DFT results

[hybrid DFT (HSE06)] cubic STO (No. 221), molybdenum atom occupying a titanium lattice site: nearest-neighbour distance dNN of Mo (neighbour: O), charge +2 = 1.90 Å, displacement of Mo from the lattice site in charge state +2 = 0.00 Å, nearest-neighbour distance dNN of Mo (neighbour: O), charge +1 = 1.87 Å, displacement of Mo from the lattice site in charge state +1 = 0.00 Å, nearest-neighbour distance dNN of Mo (neighbour: O), charge 0 = 1.97 Å, displacement of Mo from the lattice site in charge state 0 = 0.00 Å
[DFT (r2SCAN)] ordered PbZr0.5Ti0.5O3 (No. 160), molybdenum atom occupying a lead lattice site, at the 3a Wyckoff position with 9 O nearest neighbours, average distance 2.77 Å: nearest-neighbour distance dNN of Mo (neighbour: O), charge +4 = 1.67 Å, displacement of Mo from the lattice site in charge state +4 = 1.04 Å, nearest-neighbour distance dNN of Mo (neighbour: O), charge +3 = 1.67 Å, displacement of Mo from the lattice site in charge state +3 = 0.95 Å, nearest-neighbour distance dNN of Mo (neighbour: O), charge +2 = 1.96 Å, displacement of Mo from the lattice site in charge state +2 = 0.77 Å
[hybrid DFT (HSE06)] α-quartz germania (No. 152), molybdenum interstitial: nearest-neighbour distance dNN of Mo (neighbour: O), charge +6 = 1.72 Å, nearest-neighbour distance dNN of Mo (neighbour: O), charge +5 = 1.78 Å, nearest-neighbour distance dNN of Mo (neighbour: O), charge +4 = 1.84 Å, nearest-neighbour distance dNN of Mo (neighbour: O), charge +3 = 1.75 Å, nearest-neighbour distance dNN of Mo (neighbour: O), charge +1 = 1.65 Å, nearest-neighbour distance dNN of Mo (neighbour: O), charge 0 = 1.94 Å
[DD-RSH-CAM] ferroelectric lithium niobate (No. 161), molybdenum atom occupying a lithium lattice site: nearest-neighbour distance dNN of Mo (neighbour: O), charge +2 = 2.09 Å, displacement of Mo from the lattice site in charge state +2 = 0.16 Å, nearest-neighbour distance dNN of Mo (neighbour: O), charge +1 = 2.09 Å, displacement of Mo from the lattice site in charge state +1 = 0.34 Å, nearest-neighbour distance dNN of Mo (neighbour: O), charge 0 = 2.06 Å, displacement of Mo from the lattice site in charge state 0 = 0.31 Å
[DD-RSH-CAM] sinoite (disilicon dinitride oxide), molybdenum atom occupying a silicon lattice site: nearest-neighbour distance dNN of Mo (neighbour: O), charge -1 = 1.96 Å, displacement of Mo from the lattice site in charge state -1 = 0.36 Å, nearest-neighbour distance dNN of Mo (neighbour: O), charge -3 = 1.70 Å, displacement of Mo from the lattice site in charge state -3 = 0.83 Å, nearest-neighbour distance dNN of Mo (neighbour: N), charge -4 = 1.99 Å, displacement of Mo from the lattice site in charge state -4 = 0.59 Å
[hybrid DFT (HSE06)] ζ-niobium(V) oxide, molybdenum atom occupying a niobium lattice site: nearest-neighbour distance dNN of Mo (neighbour: O), charge +1 = 1.71 Å, displacement of Mo from the lattice site in charge state +1 = 0.03 Å, nearest-neighbour distance dNN of Mo (neighbour: O), charge 0 = 1.70 Å, displacement of Mo from the lattice site in charge state 0 = 0.06 Å, nearest-neighbour distance dNN of Mo (neighbour: O), charge -1 = 1.82 Å, displacement of Mo from the lattice site in charge state -1 = 0.12 Å
[DD-RSH-CAM] trigonal yttrium oxyfluoride, molybdenum interstitial (remark: this charge state isn't settled): nearest-neighbour distance dNN of Mo (neighbour: O), charge 0 = 2.26 Å
[DFT (r2SCAN)] cubic indium(III) oxide, molybdenum interstitial (remark: this charge state isn't settled): nearest-neighbour distance dNN of Mo (neighbour: O), charge +6 = 1.85 Å, nearest-neighbour distance dNN of Mo (neighbour: O), charge +5 = 1.90 Å, nearest-neighbour distance dNN of Mo (neighbour: O), charge +4 = 1.95 Å, nearest-neighbour distance dNN of Mo (neighbour: O), charge +3 = 2.09 Å
[hybrid DFT (HSE06)] ferroelectric orthorhombic hafnia, molybdenum interstitial: nearest-neighbour distance dNN of Mo (neighbour: O), charge 0 = 2.09 Å
[DD-RSH-CAM] wurtzite beryllium oxide (No. 186), molybdenum atom occupying a beryllium lattice site: nearest-neighbour distance dNN of Mo (neighbour: O), charge +4 = 1.74 Å, displacement of Mo from the lattice site in charge state +4 = 0.21 Å, nearest-neighbour distance dNN of Mo (neighbour: O), charge +3 = 1.74 Å, displacement of Mo from the lattice site in charge state +3 = 0.28 Å, nearest-neighbour distance dNN of Mo (neighbour: O), charge +2 = 1.86 Å, displacement of Mo from the lattice site in charge state +2 = 0.25 Å
[DD-RSH-CAM] HfSiO4 (I41/amd), interstitial Mo: nearest-neighbour distance dNN of Mo (neighbour: O), charge -2 = 2.14 Å, nearest-neighbour distance dNN of Mo (neighbour: O), charge -4 = 2.13 Å
[DD-RSH-CAM] tetragonal BTO (No. 99), molybdenum atom occupying a titanium lattice site (remark: the perfect host is probably unstable at 0 K): nearest-neighbour distance dNN of Mo (neighbour: O), charge -3 = 2.07 Å, displacement of Mo from the lattice site in charge state -3 = 0.12 Å
[DFT (r2SCAN)] ZrO2 (P42/nmc), interstitial Mo (remark: this charge state isn't settled): nearest-neighbour distance dNN of Mo (neighbour: O), charge +3 = 2.09 Å, nearest-neighbour distance dNN of Mo (neighbour: O), charge +2 = 2.12 Å
[hybrid DFT (HSE06)] cuprite (copper(I) oxide), molybdenum atom occupying a copper lattice site: nearest-neighbour distance dNN of Mo (neighbour: O), charge -1 = 1.73 Å, displacement of Mo from the lattice site in charge state -1 = 0.49 Å
[DFT (r2SCAN)] corundum (aluminum oxide), molybdenum interstitial: nearest-neighbour distance dNN of Mo (neighbour: O), charge +6 = 1.76 Å, nearest-neighbour distance dNN of Mo (neighbour: O), charge +2 = 2.08 Å, nearest-neighbour distance dNN of Mo (neighbour: O), charge +1 = 2.13 Å, nearest-neighbour distance dNN of Mo (neighbour: O), charge 0 = 2.18 Å, nearest-neighbour distance dNN of Mo (neighbour: O), charge -4 = 2.17 Å
[hybrid DFT (HSE06)] bixbyite dysprosia, molybdenum atom occupying a dysprosium lattice site, at the 8a Wyckoff position with 6 O nearest neighbours, average distance 2.28 Å: nearest-neighbour distance dNN of Mo (neighbour: O), charge 0 = 2.17 Å, displacement of Mo from the lattice site in charge state 0 = 0.00 Å
[DFT (r2SCAN)] YAG (YAG), molybdenum interstitial: nearest-neighbour distance dNN of Mo (neighbour: O), charge 0 = 2.16 Å